Calculated properties

Within DFT-r2SCAN, wurtzite AlN with B on 8.33% of the cation sites ((0001) film at -1% biaxial strain, one quasi-random Al44B4N48 cell) (remark: the same calculation in r2SCAN+rVV10 missed its lab check) is found to have a piezoelectric coupling coefficient k_t^2 of 3.3 %.

Interstitial O in zinc-blende GaAs (space group F-43m) (charge -2, no free-carrier scattering, 1e20 defects/cm³, 300 K, relaxation-time approximation) was studied in HSE06 (partly with r²SCAN force constants) + T-matrix and Boltzmann transport (remark: the same calculation in r2SCAN missed its lab check on dopants that give free carriers; the defect's scattering is probably a little low), where its 50% accumulation frequency of the lattice thermal conductivity equals 1.3 THz and its phonon mean-free-path threshold below which 50% of heat conduction occurs equals 320 nm.

A B_i center in monoclinic HfO2 (space group P21/c) (charge +2, spin 1/2, about C1 symmetry, nucleus: B with 3 O at 1.44 to 1.48 Å and 3 Hf at 2.60 to 2.71 Å, part of the defect and with the most spin) was studied in DFT-HSE06 (remark: this charge is never the stable one; in a test radical the isotropic part was over 25% off the all-electron value), where its smallest-magnitude ¹¹B A-tensor principal component equals 259 MHz, its intermediate-magnitude principal value of the ¹¹B hyperfine tensor equals 261 MHz, its principal ¹¹B hyperfine coupling constant with the largest absolute value equals 349 MHz and its core spin-polarisation contribution to the ¹¹B Fermi contact term equals -32.0 MHz.

HBr adsorbed on the bare (111) facet of Al (undissociated, 0.91 molecules/nm²) was studied in r²SCAN+rVV10 (remark: at best metastable, as a reacted form is lower in r2SCAN+rVV10), where its ΔWF on adsorption equals 0.34 eV.

conversion of the ring species cyclo[C(CH2CH3)CH2CH2CH2CH]* to cyclo[C(CH2CH3)CH2CH2CHCH]* with release of H* onto Rh(111) was studied in harmonic transition-state theory on r²SCAN+rVV10//rev-vdW-DF2 (remark: the same calculation in rev-vdW-DF2 missed its lab check on barriers; the slab's lower magnetic state isn't used), where its log₁₀ of the forward rate constant k_f (s⁻¹) at 200 °C equals 11.1, its log₁₀ of the forward rate constant k_f (s⁻¹) at 300 °C equals 11.4, its log₁₀ of the forward rate constant k_f (s⁻¹) at 400 °C equals 11.7, its log10 of the backward rate constant in site⁻¹ s⁻¹ at 300 °C and unit coverages equals 6.1 and its log10 of the reactive sticking coefficient at 300 °C equals 0.0.

a free-standing (001) film of 6 cation layers cut from monoclinic (P21/c) Hf0.5Zr0.5O2 (Hf and Zr in alternate planes, with 1 HF taken up on each face per 27 Å² cell) was studied in r²SCAN+rVV10 (remark: not checked against measurements; sensitive to the arrangement of H; the k-mesh can miss a band edge), where its ionization energy of the surface with the higher vacuum level equals 7.93 eV, its ionization energy (IE) on the side with the lower vacuum energy equals 7.82 eV, its electron affinity of the surface with the higher vacuum level equals 3.49 eV, its E_vac − E_CBM on the side where the vacuum level is lower equals 3.38 eV and its calculated band gap (counting any surface states) equals 4.44 eV.

the gas-phase ligand exchange Ni(CH2CHCH2)Cp + Si2H6 → NiHCp + CH2CHCH2SiH2SiH3 was studied in ωB97X-D3(BJ), where its Ni–C bond distance (reacting bond, first reactant) equals 1.94 Å, its MBO(Ni–C) for the reacting bond in the first reactant equals 1.96, its q(Ni) (Hirshfeld, reactant 1) equals 0.10 e, its Si–H bond length (reacting bond, second reactant) equals 1.49 Å, its Si–H Mayer bond order in the second reactant (reacting bond) equals 0.95 and its q(Si) (Hirshfeld, reacting atom of reactant 2) equals 0.2 e.

The recoil ejection of GeH from the surface of hydrogen-terminated germanium (110) surface with one H on each topmost atom (recoil group: whole GeH, direction: outward normal, Ge-Ge bonds to surface: 3, depth of group's Ge below highest atom: 1.26 Å, cell: 1.36 nm², temperature: 0 K) was studied in DFT-r2SCAN (remark: on a coarse k-mesh that may miss the band edges), where its calculated pre-kick E_gap of the slab equals 2.16 eV.

The reaction O-[C4H12NSi]* + Ru(acac)3 → O-Ru(acac)2* + [C4H12NSi]acac (Ru(acac)3 = tris(acetylacetonato)ruthenium) at a full inhibitor layer of bis(dimethylamino)dimethylsilane (bound by SiMe2(NMe2)2 + H* → SiC4H12N* + C2H7N; 2.1 per nm²) on amorphous SiO2 with 4.1 OH per nm² (1.45 nm² cell) was studied in r²SCAN+rVV10 (remark: not checked against measurements; one patch of a glass that a learned potential made; the slab has a lower form), where its ΔE, separated reactants → adsorbed products equals 2.06 eV and its energy of the separated products relative to the separated reactants equals 2.23 eV.

Within r²SCAN+rVV10, the reaction TiCl4 → TiCl3* + Cl* on TiN(100) (clean surface) (in-plane cell area 1.16 nm²) (remark: this method missed its lab check on barriers; a structure isn't fully relaxed; the path was followed in a higher electronic state) is found to have an E_TS − E_IS, with the adsorbed state as initial state (IS) of 1.26 eV and an E_TS relative to the separated reactants of -3.12 eV.

Within r²SCAN-D4//ωB97X-D3(BJ), gaseous MoCl2Br3⁻ (triplet, anion of: tribromodichloromolybdenum) (remark: the singlet is spin-contaminated, so the true gap is probably about twice this) is found to have an E_el(S = 0) − E_el(S = 1) of 0.37 eV.

Within TASK, H interstitial near the nitrided SiO2/4H-SiC interface on the polar faces (2.1 Å into the 4H-SiC from interface 2, the C face, (000-1), of 4H-SiC against nitrided SiO2, bonded to 1 C at charge +1, bonded to 1 C at charge -1) (remark: one site in one model; the same calculation in HSE06 missed its lab check) is found to have a thermodynamic transition level ε(+1/0) relative to the 4H-SiC valence band maximum of 0.91 eV and a thermodynamic transition level ε(0/-1) relative to the 4H-SiC valence band maximum of 1.21 eV.

S on Si's site next to interstitial O in diamond cubic Si (space group Fd-3m) (charge +1, spin 1/2, about C1 symmetry, nucleus: Si with 3 Si at 2.31 to 2.32 Å, with the most spin) was studied in r²SCAN on HSE06 geometries (remark: the isotropic part lacks core polarization), where its isotropic hyperfine constant a(²⁹Si) equals -207 MHz and its anisotropic ²⁹Si hyperfine constant b (A∥ = a + 2b) equals -51.7 MHz.

A Ga atom (neighbours O at 1.82, 1.83 and 1.90 Å; nearest metal In at 2.99 Å; 1.85 Å from the defect) at an O vacancy (charge +1; the missing O was bonded to 1 In and 1 Ga; nearest metals Ga at 1.9 Å, In at 1.9 Å, In at 3.2 Å, Zn at 3.5 Å and Zn at 3.9 Å) in low-density non-crystalline InGaZnO4 (mass density 4.75 g/cm³) was studied in LAK on r²SCAN geometries (remark: not checked against measurements; a learned potential made the glass; the isotropic part lacks core polarization; this form is never the stable one in HSE06), where its ⁶⁹Ga isotropic hyperfine coupling constant equals 983 MHz, its smallest-magnitude principal component of the ⁶⁹Ga HFC tensor equals 927 MHz, its ⁶⁹Ga hyperfine coupling A_yy (intermediate-magnitude principal value) equals 929 MHz and its gallium-69 principal hyperfine parameter A of largest magnitude equals 1093 MHz.

A hydroxyl's O at interstitial H (charge +1) in a-In-Ga-O (cation ratio In:Ga = 1:1) was studied in LAK with a full core hole on r²SCAN geometries (remark: such values missed their lab check; a learned potential made the glass; some sites include a lasting rearrangement of the glass), where its site-averaged O K-edge XANES onset energy (16 sites, 0.25 Mb cross-section criterion, 1 eV broadening, energy scale aligned with the measured ZnO peak) equals 533.41 eV, its lower end of the range of oxygen K-edge onsets across 16 sites (defined at 0.25 Mb, 1 eV spectral broadening, energy axis calibrated with the measured ZnO peak) equals 532.60 eV, its upper end of the range of oxygen K-edge onsets across 16 sites (defined at 0.25 Mb, 1 eV spectral broadening, energy axis calibrated with the measured ZnO peak) equals 534.00 eV, its standard deviation (1σ) of the O K-edge absorption onset over 16 sites equals 0.38 eV, its photon energy at which the O K-edge absorption cross-section rises to 0.25 Mb (mean of the 3 sites where the absorber is bonded to 2 In, 1 eV broadening, calibrated on the experimental ZnO peak) equals 532.96 eV and its site-averaged oxygen K-edge X-ray absorption onset for the 5 atoms bound to 2 indium and 1 gallium (taken at 0.25 Mb after 1 eV broadening and calibration to the experimental peak of ZnO) equals 533.73 eV.

hydrogen interstitial close to the amorphous Al2O3/amorphous InGa3Zn2O8 interface (site in a-Al2O3 at 5.7 Å from interface no. 2, bound to 1 O in the +1 state and to 2 Al in the -1 state) was studied in DFT-r2SCAN (remark: one site in one model; its depth differs with its charge; the same calculation in HSE06 missed its lab check), where its effective correlation energy U_eff at charge state 0 equals -3.19 eV.

Si on Ag's site at the top of the slip by 1/6[11-2] on (111) in Ag (space group Fm-3m) was studied in RPBE on r²SCAN geometries (remark: not checked against measurements), where its E_seg at the site nearest the fault plane, negative for binding equals -0.034 eV.

Within r²SCAN+rVV10//rev-vdW-DF2, PF3 adsorbed on Al/Co-terminated CoAl(110) (remark: the same calculation in rev-vdW-DF2 missed its lab check; the slab's lower magnetic state isn't used) is found to have a ΔE_ads (negative for stable adsorption) of -2.37 eV and a ΔE_form with HF, PH3 and H2 gases as the energy reference of -3.77 eV.

The band of the Si-N stretch of NH2 bonded to Si (mixed with the motion of the slab's own bonds; 3 modes per cell) at the reacting site after the step N-H* + MoF6 → N-MoF5* + HF on β-Si3N4(0001) covered with NH2 (6.0 nm⁻²) and NH (6.0 nm⁻²) (1.5 nm² per periodic cell) was studied in r²SCAN+rVV10 (remark: not checked against measurements; the product may have lower forms), where its surface-normal component of the infrared intensity per cell equals 37 km/mol.

gaseous Mo(CO)6 (10 Pa in N2 carrier gas at 100 Pa) was studied in unimolecular rate theory on CCSD(T)//PBE0-D3(BJ) (remark: the same calculation in ωB97M-V missed its lab check on main-group rates), where its decadic logarithm of the maximum total rate coefficient for single-step unimolecular decomposition in s⁻¹ at 100 °C equals -3.6, its decadic logarithm of the maximum total rate coefficient for single-step unimolecular decomposition in s⁻¹ at 200 °C equals 1.2, its decadic logarithm of the maximum total rate coefficient for single-step unimolecular decomposition in s⁻¹ at 300 °C equals 4.1, its decadic logarithm of the maximum total rate coefficient for single-step unimolecular decomposition in s⁻¹ at 400 °C equals 5.5 and its lower bound on decomposition temperature T_dec, defined by a total one-step unimolecular rate of 0.01 s⁻¹ equals 130 °C.

B trapped at a vacancy of Si in RuSi (space group Pm-3m) (B next to 4 Ru and 1 Si, including the vacancy's formation, B taken from B2H6 with release of H2, removed Si referred to the pure element) was studied in PBEsol on rescaled r²SCAN geometries (remark: not checked against measurements), where its energy of solution ΔE_sol (ZPE not included) equals 1.95 eV and its energy of solution corrected for zero-point vibrations using r2SCAN frequencies equals 1.61 eV.

the reactant complex of the gas-phase abstraction Ru(cymene)(chd) + OH → Ru(cyclo[C(C(CH3)2)CHCHC(CH3)CHCH])(chd) + H2O (doublet; chd: 1,3-cyclohexadiene, cymene: p-cymene) was studied in ωB97X-D3(BJ), where its d(C–H) for the bond broken by the reaction equals 1.10 Å, its carbon-hydrogen bond order from Mayer analysis for the bond that the reaction breaks equals 0.92, its r(O–H) for the bond made in the reaction equals 2.53 Å and its O-H MBO (bond formed on reaction) equals 0.00.

Within r²SCAN-D4//ωB97X-D3(BJ), the gas-phase ion-pair formation e⁻ + PBr3 → PBr2⁺ + Br⁻ + e⁻ (remark: not checked against measurements) is found to have a thermochemical threshold at 0 K of 7.71 eV.

the loss of one Cl atom from adsorbed AlH2Cl to the Ir(111) surface, leaving AlH2* and Cl* was studied in rev-vdW-DF2 (remark: this method missed its lab check; a bond is so stretched that an adsorbate may be little more than its pieces; the barrier may be far too high, as the path may not begin at the reactant's lowest pose), where its barrier height from the adsorbed reactant to the transition state equals 1.32 eV.

the (11-21) twin boundary in WC-type WC was studied in DFT-r2SCAN, where its smallest distance between two C atoms equals 2.44 Å, its smallest distance between an carbon atom and any tungsten atom equals 2.09 Å and its smallest distance between two W atoms equals 2.81 Å.

A Se_O center in cubic In2O3 (charge-state-specific ground-state geometry) was studied in DD-r²SCAN (remark: not checked against measurements), where its relaxation volume of the defect with charge +2, electron chemical potential at the VBM equals 17.7 Å3, its relaxation volume in charge state +2 with the Fermi level at the conduction band minimum equals 29.1 Å3, its minimum dE_f/dε over defect orientations for biaxial tensile strain in the (001) plane, q = +2, E_F at the VBM equals -291 meV/%, its upper bound over defect orientations of the formation energy change per unit tensile biaxial strain in the (001) plane, charge +2, Fermi level at VBM equals -48 meV/%, its strain sensitivity of the defect formation energy under [110] uniaxial tensile stress, signed minimum over orientations (q = +2, Fermi level at VBM) equals -125 meV/% and its upper limit over orientations of the formation energy vs. tensile strain slope, uniaxial stress along [110], charge +2, Fermi energy at the valence band edge equals 13 meV/%.

A Li_i center in wurtzite AlN was studied in DFT-r2SCAN (remark: a lower state may be missing), where its unpaired-electron count n_unp at a net charge of +1 equals 0.0 and its unpaired-electron count n_unp at a net charge of 0 equals 1.

scission of SiF2CH3* into SiFCH3* and F* on the (011) face of PtSi terminated by Si (axes b < a < c) was studied in optB88-vdW//rev-vdW-DF2 (remark: not checked against measurements), where its energy of reaction with all species adsorbed separately equals 0.04 eV.

Within B2GP-PLYP-D3(BJ)//ωB97X-D3(BJ), the gas-phase dissociative ionization e⁻ + ZrEtCl3 → ZrEtCl2⁺ + Cl + 2 e⁻ (remark: not checked against measurements) is found to have a thermochemical threshold at 0 K of 11.88 eV.

The Si–vacancy pair moving on the Ta sublattice in θ-TaN (path: the lowest for long-range travel within one plane) was studied in DFT-PBEsol (remark: not checked against measurements), where its lowest eigenvalue of the saddle-point elastic dipole tensor relative to the orientation-averaged ground state (positive for lattice expansion) equals 3.4 eV, its intermediate principal component of the activation elastic dipole, saddle point minus orientation-averaged ground state (positive if it expands the crystal) equals 5.5 eV and its largest principal value of the saddle-point elastic dipole tensor relative to the orientationally averaged ground-state dipole tensor (positive for lattice expansion) equals 15.1 eV.

Within LAK ΔSCF on r²SCAN geometries, a Zn atom (neighbours O at 1.84, 1.93 and 1.96 Å; nearest metal In at 2.84 Å; 2.28 Å from the defect) at an O vacancy (charge +2; the missing O was bonded to 1 In, 1 Ga and 2 Zn; nearest metals Zn at 2.3 Å, In at 2.7 Å, Zn at 2.7 Å, Ga at 2.9 Å and Ga at 3.3 Å) in amorphous In-Ga-Zn oxide (In:Ga:Zn = 3:1:2) (remark: not checked against measurements; a learned potential made the glass; without the cell's charged background, about 0.2 eV higher per unit of positive charge) is found to have a Zn 2p XPS binding energy shift vs. the mean over Zn atoms in the defect-free film of 0.60 eV.

Within harmonic transition-state theory on r²SCAN+rVV10//rev-vdW-DF2, the loss of one F atom from adsorbed Mo(C2H5)F to the Mo(110) surface, leaving Mo(C2H5)* and F* (remark: the same calculation in rev-vdW-DF2 missed its lab check on barriers) is found to have a log₁₀ of the forward rate constant k_f (s⁻¹) at 200 °C of 5.4, a log₁₀ of the forward rate constant k_f (s⁻¹) at 300 °C of 6.7, a log₁₀ of the forward rate constant k_f (s⁻¹) at 400 °C of 7.6 and a log10 of the backward rate constant in site⁻¹ s⁻¹ at 300 °C and unit coverages of 10.9.